First-principles data

[GGA-PBE] Co3RuGeSi3 [#146]: volume = 11.9 Å³ per atom
[SevenNet-l3i5 (machine-learned potential)] BaSrZr2O6 [#38], +3% (001) biaxial strain: volume = 15.7 Å³ per atom